{"compound": "ZnTe (zinc telluride)", "space_group": "F-43m, cubic", "system": "screw-oriented perfect dislocation, b = 1/2⟨110⟩, line direction ⟨110⟩, lowest-energy core found, periodic dislocation dipole, core separation 21 Å", "method": "dielectric-dependent r²SCAN hybrid on r²SCAN geometries", "remark": "not checked against measurements", "total dislocation energy per unit length, core plus elastic [eV/Å]": 0.531}
{"compound": "clean ruthenium (0001) surface", "system": "reaction MoCl5 → MoCl5* (between the inhibitors) at a full inhibitor layer of ethanol (bound by EtOH → C2H5O* + ½ H2; 5.7 per nm²), 10 Pa gas pressure, 1.57 nm² cell", "method": "transition-state theory on rev-vdW-DF2//r²SCAN+rVV10", "remark": "not checked against measurements; from a constrained structure, not a true saddle; the inhibitors move aside, over an unknown barrier; the top may be a constrained point on the way into the layer; with estimated vibrations", "base-10 logarithm of the reverse rate coefficient in s⁻¹ at 400 °C": 4.3, "log10 of the reactive sticking probability at 400 °C": -2.3}
{"compound": "zinc blende indium(III) phosphide", "system": "W at an interstitial site (W(i)), dopant-favourable growth limit, μ_W − μ_W(elemental) = -0.16 eV", "method": "r²SCAN+rVV10 with HSE06 band edges", "remark": "a lower state may be missing; the defect may not keep this charge in a larger cell; an unsure finite-size correction; not checked against measurements", "formation energy E_f of the defect with charge +5 for a Fermi level at the top of the valence band [eV]": 3.64}
{"compound": "baddeleyite-type hafnia", "system": "O vacancy defect complexed with an O vacancy defect (Vac(O)–Vac(O)), -3 charge state, spin-1/2, at O sites with 4 and 4 Hf neighbors at average distances of 2.20 and 2.20 Å respectively, near-Ci symmetry", "method": "PBEsol on HSE06 geometries", "total net spin on hafnium atoms [electrons]": 0.73, "total net spin on oxygen atoms [electrons]": 0.27}
{"compound": "α-cristobalite SiO2(101) with 4.9 single silanols per nm²", "system": "reaction O-WF5* + H → O-WF4* + HF (ligand's removal by a hydrogen atom; following O-H* + WF6 → O-WF5* + HF; the grafted W is bonded to one O of the surface), 1.63 nm² cell", "method": "r²SCAN+rVV10", "remark": "no other adsorption site was searched", "zero-point correction to the adsorption energy of the unreacted molecule [eV]": 0.02}
{"compound": "3C-SiC", "space_group": "F-43m", "system": "Ge on C's site, neutral", "method": "PBEsol (partly with r²SCAN force constants) + T-matrix and Boltzmann transport", "remark": "the same calculation in r2SCAN missed its lab check; may not be converged in the phonon mesh; rough, as it's largely extrapolated to long waves", "lattice thermal conductivity κL (300 K, 1e21 defects/cm³) [W/m-K]": 77.8}
{"compound": "rutile niobium dioxide", "space_group": "P42/mnm, tetragonal", "system": "r2SCAN-optimized geometry", "method": "HSE06 + Boltzmann transport with a constant mean free path", "remark": "the same calculation in r2SCAN missed its lab check; the lattice has imaginary phonons at 295 K in one or more functionals; so anisotropic that a polycrystal's value can lie far from the mean", "1/(e·abs(mean RH)) at 295 K [×10²² cm⁻³]": 0.848, "Hall mobility per nm of mean free path at 295 K [cm2/V·s]": 5.11}
{"compound": "gas-phase dissociative electron attachment e⁻ + CNMe → CN + CH3⁻", "system": "parent molecule: methyl isocyanide", "method": "r²SCAN-D4//ωB97X-D3(BJ)", "remark": "not checked against measurements", "thermodynamic threshold energy at 0 K [eV]": 4.14}
{"compound": "gaseous [InBr3]2", "system": "name: indium tribromide dimer", "method": "binary-encounter-Bethe (BEB) theory on Hartree-Fock orbitals with an ωB97M-V threshold", "remark": "not checked against measurements", "peak total electron-impact ionisation cross-section [Å²]": 28.7, "electron energy E_max at peak ionization cross section [eV]": 66}
{"compound": "NH2/OH/NH-terminated a-Si2N2O (1.7, 3.4 and 3.4 groups/nm², respectively)", "system": "etch step (*NH)2(*O)SiF + H2O(g) → (*NH)(*O)SiF(OH) + *NH2 (H2O breaking the Si-N back bond), reactant geometry at the Si center: r(Si-F) = 1.59 Å, r(Si-O) = 1.64 Å, r(Si-N) = 1.69, 1.71 Å, the 1.71 Å bond dissociates, in-plane cell area 1.18 nm²", "method": "r²SCAN+rVV10", "remark": "this method missed its lab check on barriers; its edge-sharing tetrahedra may be unusually reactive; one patch of a glass that a learned potential made; one site of one small amorphous model; the surface is metastable, as it has a lower form", "barrier height ΔE‡ above the adsorbed pre-reaction complex [eV]": 1.40, "barrier height relative to the separated reactants [eV]": 0.81, "reverse barrier height [eV]": 1.89}
{"compound": "low-density a-InGaZnO4 model with ρ = 4.75 g·cm⁻³", "system": "O atom (neighbours Zn at 1.86 Å (which has 3 O), Zn at 1.93 Å (4 O), In at 2.05 Å (5 O)), defect-free quenched configuration #1", "method": "HSE06 ΔSCF on r²SCAN geometries", "remark": "not checked against measurements; a learned potential made the glass", "XPS chemical shift ΔEb of the O 1s level relative to its mean in the defect-free film [eV]": -0.17}
{"compound": "amorphous In2O3", "system": "O atom (bonded to 4 In; 2.59 Å from the defect) at interstitial H (charge -1; as H on metal; nearest metals In at 1.9 Å, In at 2.0 Å, In at 2.9 Å, In at 3.0 Å and In at 3.2 Å)", "method": "HSE06 on r²SCAN geometries", "remark": "such values missed their lab check; a learned potential made the glass; usually not the lowest form at this charge", "C_Q(¹⁷O) [MHz]": 3.58}
{"compound": "two-atom system of uncharged B and Al in free space", "system": "lowest state found, impact parameter b = 0, vs. Ecm", "method": "scalar-relativistic CCSD(T)", "remark": "not checked against measurements", "minimum approach distance at an energy of 1 eV [Å]": 1.542, "minimum approach distance at an energy of 3 eV [Å]": 1.439, "minimum approach distance at an energy of 10 eV [Å]": 1.234, "minimum approach distance at an energy of 30 eV [Å]": 0.942, "minimum approach distance at an energy of 100 eV [Å]": 0.641, "minimum approach distance at an energy of 300 eV [Å]": 0.440}
{"compound": "aqueous cleavage of the Si-O bond of Si(CH3)2-O in the ring Si(CH3)2O(SiH2O)2 (a cluster model of a low-k organosilicate) by water", "system": "direct mechanism in pure water, no adduct, 3 extra explicit H2O", "method": "PBE0-D3(BJ)/SMD//B3LYP-D4", "remark": "this method missed its lab check", "Gibbs free energy barrier at 25 °C (largest rise from the reactants or any preceding minimum) [kJ mol⁻¹]": 130.7, "base-10 logarithm of the per-bond Eyring rate (s⁻¹) in neat water at 25 °C": -10.1}
{"compound": "decomposition of adsorbed cyclo[C(CH2CH3)(SiI3)CHCHCHCH] to surface-bound ethylcyclopentadienyl and SiI3 on the ruthenium/silicon-terminated (110) face of CsCl-structured RuSi", "method": "RPBE//rev-vdW-DF2", "remark": "not checked against measurements", "energy of reaction with all species adsorbed separately [eV]": -0.99}
{"compound": "Ni(cyclo[CCHCHCHCH]) adsorbed on Si-terminated NiSi2(111)", "method": "optB88-vdW//rev-vdW-DF2", "remark": "the same calculation in rev-vdW-DF2 missed its lab check; some starts fell apart, so it may be short-lived", "energy of formation from Ni(s), CH4(g) and H2(g) [eV]": 5.00}
{"compound": "gas-phase reaction BMeCl2 → BCl2 + Me", "method": "PBE0-D3(BJ)", "remark": "not checked against measurements", "BDE_298 [kJ mol⁻¹]": 432.6, "reaction entropy at 298 K and 1 bar [J/(mol K)]": 156}
{"compound": "brookite TiO2(210) (Pbca, free-standing slab, 5 cation layers)", "system": "9.2 x 5.4 x 5.1 Å reference cell for hkl, uncovered surfaces", "method": "r²SCAN+rVV10", "remark": "not checked against measurements", "layer-averaged bond length for cation layer 1 (layer 1 outermost, both faces averaged) [Å]": 1.913, "layer-averaged bond length for cation layer 2 (layer 1 outermost, both faces averaged) [Å]": 1.941, "layer-averaged bond length for cation layer 3 (layer 1 outermost, both faces averaged) [Å]": 1.943}
{"compound": "3-layer stack of GaSe in AbbA CaaC AccA stacking", "system": "stacking order: bottom → top, anions: uppercase", "method": "optB86b-vdW", "remark": "not checked against measurements", "lattice constant (fixed at the monolayer value) [Å]": 3.773, "binding energy per interface between layers [meV Å⁻²]": 18.63, "potential step (top vacuum minus bottom vacuum) [mV]": 22.9, "out-of-plane 2D polarisation (positive upwards) [pC/m]": 0.203}
{"compound": "gas-phase dissociative electron attachment e⁻ + WEtCl5 → WEtCl4⁻ + Cl", "method": "B2GP-PLYP-D3(BJ)//ωB97X-D3(BJ)", "remark": "not checked against measurements", "thermodynamic threshold energy at 0 K [eV]": -0.71}
{"compound": "Co (cobalt)", "space_group": "P63/mmc, hexagonal", "system": "C atoms dispersed at random in the lattice interstices, 3.1 per 100 host sites, ferromagnetic initial configuration, static lattice, directionally averaged, two-current model", "method": "LDA + Kubo-Greenwood on PBEsol geometries", "remark": "not checked against measurements; the extrapolation to zero broadening is over 20% unsure; spin mixing could raise it; functionals differ widely on it", "electrical resistivity in the T → 0 limit [μΩ cm]": 12.9, "residual electrical resistivity normalized by defect concentration [μΩ cm per % of sites]": 4.1}
{"compound": "amorphous oxide with a metal composition of In:Ga:Zn = 1:4:1", "system": "O atom (bonded to 1 In and 2 Ga; to 1 In, 2 Ga and 1 Zn without the defect; 3.45 Å from the defect) at interstitial H (charge -1; as a hydroxyl; nearest metals Ga at 2.4 Å, In at 2.4 Å, Ga at 2.6 Å, Ga at 2.7 Å and Ga at 3.3 Å)", "method": "r2SCAN", "remark": "such values missed their lab check; a learned potential made the glass; metals trap two of the electrons, and in HSE06 such forms are almost never as stable as charge +1; includes a lasting rearrangement of the glass", "C_Q(¹⁷O) [MHz]": 5.58, "asymmetry parameter η of the electric field gradient tensor": 0.08}
{"compound": "an antiparallel bilayer of WSe2 in AbA BaB stacking", "system": "sites lettered from the bottom, anions in capitals", "method": "LDA", "remark": "not checked against measurements", "valence band maximum with respect to the top-surface vacuum level [eV]": -5.221, "E_CBM − E_vac (top side) [eV]": -3.960}
{"compound": "adsorbate-free W(110)", "system": "N atom (in C8H22MoN4; bonded to 2 C and Mo, and to W of the surface; N-C 1.45 to 1.47 Å, N-Mo 2.20 Å, N-surface W 2.12 Å) of reacted Mo(NMe2)4 (split into C8H22MoN4 (on W) and 2 × H (on W)), 0.88 nm⁻² coverage", "method": "PBEsol ΔSCF on r²SCAN+rVV10 geometries", "remark": "its lab check passed, but had no case like this; other products may be lower", "N 1s BE (vs. EF, one-point calibration to experiment) [eV]": 398.88}
{"compound": "the gas-phase reaction Zr(N(CH3)2)4 + Si(NH2)4 → Zr(NHSi(NH2)3)(N(CH3)2)3 + HN(CH3)2", "system": "second reactant: a molecular model of an amino group; surface modeled: silicon nitride", "method": "ωB97M-V//ωB97X-D3(BJ)", "remark": "not checked against measurements; the new group bends back onto the metal, which a surface may not allow", "enthalpy of reaction at 298 K [kJ mol⁻¹]": -41.9, "reaction Gibbs energy ΔrG at 100 °C and 1 bar [kJ mol⁻¹]": -42.6, "reaction Gibbs energy ΔrG at 200 °C and 1 bar [kJ mol⁻¹]": -42.6, "reaction Gibbs energy ΔrG at 300 °C and 1 bar [kJ mol⁻¹]": -42.5, "reaction Gibbs energy ΔrG at 400 °C and 1 bar [kJ mol⁻¹]": -42.4}
{"compound": "gas-phase dissociative electron attachment e⁻ + CF2=CFCH=CH2 → CH2CCFCF2 + H⁻", "system": "parent molecule: 1,1,2-trifluoro-1,3-butadiene", "method": "PBE0-D3(BJ)//ωB97X-D3(BJ)", "remark": "not checked against measurements", "thermodynamic threshold energy at 0 K [eV]": 3.71}
{"compound": "orthorhombic Pca2₁ ZrO2", "system": "(111) film, -3% biaxial strain, single domain, axis 1 = long axis, axis 3 ∥ P (fluorite reference)", "method": "r²SCAN+rVV10", "remark": "not checked against measurements", "piezoelectric coefficient e33 [C m⁻²]": -2.74, "piezoelectric coefficient e31 [C m⁻²]": -1.20, "piezoelectric coefficient e32 [C m⁻²]": -2.33, "piezoelectric coefficient e15 [C m⁻²]": -0.14, "piezoelectric coefficient e24 [C m⁻²]": 0.78}
{"compound": "cleavage of the Ga–O bond by H3PO4 in water for the GaF2(H2O)-OGa(OH)2(H2O) cluster model of Ga2O3", "system": "1 M etchant, 3 more waters treated explicitly, bond from the metal to the incoming group forms first", "method": "ωB97M-V/SMD//B3LYP-D4", "remark": "this method missed its lab check; the metal has fewer neighbors than in many solids, so may react far more easily than its film; the metal may hold too few waters; ωB97M-V's barriers on metals are below measured ones; forms with a further bridge, which can be much lower, were left out", "Gibbs free energy barrier at 25 °C (largest rise from the reactants or any preceding minimum) [kJ mol⁻¹]": 43.6, "per-bond log10 TST rate (rate in s⁻¹) for 1 M etchant at T = 25 °C": 5.2}
{"compound": "CH3NC(CH3)NCH2 adsorbed on Al-terminated RuAl(100)", "method": "optB88-vdW//rev-vdW-DF2", "remark": "the same calculation in rev-vdW-DF2 missed its lab check", "ΔE_ads (negative for stable adsorption) [eV]": -3.54, "ΔE_form with CH4, NH3 and H2 gases as the energy reference [eV]": 2.48}
{"compound": "borosilicate glass with a 4:15 molar ratio of boron to silicon (model composition Si30B8O72)", "system": "reaction B-O + NH3 → B-NH2 + H-O of one molecule with one B-O bond, at one 1.37 Å bond picked for a low transition state, with the attacked B bonded to 3 O, and the leaving O to 1 B and 1 Si at an angle of 124° to the bond, in the product", "method": "r²SCAN+rVV10", "remark": "the glass is a bond-switching model", "r(B_attacked–O_leaving) [Å]": 3.13, "internuclear distance r between the attacked boron and the nitrogen of the attacking molecule [Å]": 1.43, "distance between the attacking molecule's nitrogen and the transferring hydrogen [Å]": 1.81, "leaving O–transferred H separation [Å]": 0.98}
{"compound": "wurtzite GaN with Be on 4.17% of the cation sites and O on 4.17% of the anion sites", "system": "stress-free, one quasi-random Ga46Be2N46O2 cell", "method": "r²SCAN+rVV10", "mean Z*⊥(O), perpendicular to c [e]": -2.47, "mean transverse (Born) effective charge Z*T of O for displacement and polarization along c [e]": -2.74}
{"compound": "the reaction N2H4* → 2 NH2* on Mo(110) precovered with 8.9 Cl per nm²", "system": "1.12 nm² cell", "method": "harmonic transition-state theory on RPBE//rev-vdW-DF2", "remark": "the layer rearranges into a higher form than its reference, and a lower one may exist; any barrier to entering the layer is left out", "log10(reaction probability per collision from the gas) at 300 °C, site blocking by the layer ignored": -18.4}